Simulation summary

Calculations on a WTe₂/PtTe₂ van der Waals heterostructure with HSE06 with r2SCAN's spin-orbit shift yield a calculated lower sheet's gap of 0.646 eV and a calculated upper sheet's gap of 1.139 eV.
With r2SCAN+rVV10 with HSE06 band edges, we obtain for Au(111) in contact with Sc₂O₃(110) an electron barrier of 3.22 eV.
Calculations on amorphous Si0.7Sc0.3O1.85 on Si with r²SCAN (remark: a learned potential made the glass; this method failed its lab check) yield an insulator density of 2.528 g/cm³ and an insulator's optical permittivity of 2.528.
Calculations on a HfN(100)/ScVO₄(110) junction with r2SCAN+rVV10 (remark: this method failed a lab check: work of separation) yield a work of separation of 2.40 J/m².
Calculations on the GaAs₀.₃₁₂₅Sb₀.₆₈₇₅–Hg₀.₀₆₂₅Cd₀.₉₃₇₅Se heterointerface (substrate: GaSb(110)) with HSE06 + spin-orbit coupling yield a hole barrier from the first layer into the second of 1.319 eV, a calculated first layer's gap of 0.179 eV and a calculated second layer's gap of 1.262 eV.
Calculations on the GaSb(110)/CuGaTe₂(110) heterojunction with r2SCAN+rVV10 with HSE06 band edges yield a valence offset (film less substrate) of 0.41 eV.
Calculations on a Ba₂ZnN₂(001)/PbS(100) junction with r2SCAN+rVV10 yield a work of separation of 1.04 J/m², a shortest distance across of 2.68 Å and an interface dipole of -3.25 eV.
Experiment gives the interface of Si with Lu2O3 a valence band offset of 2.6 eV (in size, film, internal photoemission). Calculations on a Lu₂O₃ gate dielectric on Si(001) with r2SCAN with hybrid band edges (remark: a learned potential made the glass; this method failed its lab check) yield a hole barrier of 2.68 eV and a photoemission threshold of 2.94 eV.
Calculations on NbB2 on BeTe(001) with r²SCAN yield an interface energy of 1.39 J/m².
With HSE06 + spin-orbit coupling, we obtain for the Si–Si₀.₈₄₃₇₅Ge₀.₁₅₆₂₅ heterointerface (substrate: Si(110)) an electron barrier from the first layer into the second of 0.041 eV, a hole barrier from the first layer into the second of -0.171 eV, a calculated first layer's gap of 1.123 eV and a calculated second layer's gap of 0.993 eV.
With r2SCAN+rVV10, we obtain for Fd-3m Si(111) on Cmcm Ta3N5(001) a shortest distance across of 1.81 Å.
With r2SCAN+rVV10, we obtain for P6222 NbSi2(0001) on P63/mmc SrCuAs(0001) (remark: this method failed a lab check: work of separation) a work of separation of 1.05 J/m².
With r2SCAN with HSE06 band edges, we obtain for Nb₃Ga₂ on a Ge(110) substrate (remark: this method failed its lab check) an electron barrier of 0.40 eV and a hole barrier of 0.26 eV.
With r2SCAN+rVV10, we obtain for a HfSi₂(010)/Sc₂Si₂O₇(110) junction a shortest distance across of 2.12 Å and an interface dipole of 0.73 eV.
With r2SCAN+rVV10, we obtain for a NbP(101)/MgAl₂C₂(0001) junction a shortest distance across of 2.00 Å and an interface dipole of 1.21 eV.
Calculations on Ia-3 Lu2O3(100) on P-1 HfZrO4(001) [baddeleyite (001)] with r2SCAN+rVV10 yield a work of separation of 1.93 J/m², a shortest distance across of 2.07 Å and an interface dipole of -0.01 eV.